Simulation summary

FrAuS in Cmcm | r²SCAN | density 6.328 g/cm³ | mean distance to the nearest neighbour 2.750 Å | lattice constant a 5.361 Å | lattice constant b 15.23 Å | lattice constant c 5.810 Å | mean distance from the Au site to its 2 nearest neighbours 2.336 Å
AuCu6Zn in P4/mmm, on the lattice of NiCu6Zn | HSE | density of states within about 0.2 eV of the Fermi level 0.188 states/eV per atom
Tl<sub>4</sub>AgBr<sub>3</sub>I<sub>2</sub> in C2/m | r²SCAN | mean electronic relative permittivity 5.051 | long-wavelength refractive index (mean over directions) 2.247
Cd<sub>2</sub>SnGeP<sub>4</sub> in I-4, (100) plane strained biaxially by +1.2% | GGA-PBEsol (remark: without LO-TO splitting) | highest zone-center phonon frequency 355 cm⁻¹